Calculations on the neutral Sn_i defect in Mg3Ga2SnO8 [#8] (28-atom cell, from the pure elements) with DFT-LDA (remark: doubtful: it includes the strain energy of another functional's geometry) yield an energy of formation of 6.9 eV.
Calculations on Ni substituting for Fe in YFe2SiP [I4mm] (1 in 10) with DFT (PBEsol) yield a substitution energy E_sub of -0.1 eV.
With HSE12, we obtain for the (100) surface of AgPb2ClBr4 [C2/m] (5.9 Å film) a computed lowest direct band-gap energy E_dir of 3.366 eV.
With MACE-MPA-0 (machine-learned potential), we obtain for a Sr2AlBiO6(100) slab [#87] (8.3 Å film) a surface energy of 0.7 J m-2.
Calculations on the neutral V_Ti defect in a sheet of ZrTi2SnSe8 (24-atom cell) with DFT (PBEsol) (remark: doubtful: this method may have relaxed the cell to another structure than the given one) yield an electronic DOS in a window of about ±0.4 eV centered on the Fermi energy of 0.393 states/eV per atom.
With DFT (PBEsol), we obtain for a CoNi2Te2(010) slab [#72] (15.5 Å film) a work function of 4.3 eV.
With PET-MAD-S 1.6 (machine-learned potential), we obtain for the (010) surface of Cd5Se3Te2 [R3m] (6.6 Å film) a surface energy of 0.3 J m-2.
Calculations on an Ag2Cu5(001) slab [#139] (11.9 Å film) with HSE12s (remark: doubtful: it includes the strain energy of another functional's geometry) yield a surface energy of 0.8 J m-2.
Calculations on Ni substituting for Co in SrCo2Al9 [P6/mmm] (1 in 4) with hybrid DFT (HSE06) yield a substitution energy E_sub of -0.3 eV.
Calculations on HfCu4Zn4 [#139] with DFT (PBEsol) yield a formation enthalpy of -0.1 eV/atom.
With hybrid DFT (HSE06), we obtain for the Ga_Fe defect (site 3 of 5) in Fe5Co3Pt8 [#6] (1 in 10) an electronic DOS in a window of about ±0.4 eV centered on the Fermi energy of 0.257 states/eV per atom, a spin polarization near the Fermi level of -29.86 %, a total magnetic moment per cell of 50.64 Bohr magnetons and a largest atomic spin magnetic moment of 3.671 Bohr magnetons.
With DFT-LDA, we obtain for LiZr3 [#139] an electronic DOS in a window of about ±0.4 eV centered on the Fermi energy of 1.074 states/eV per atom.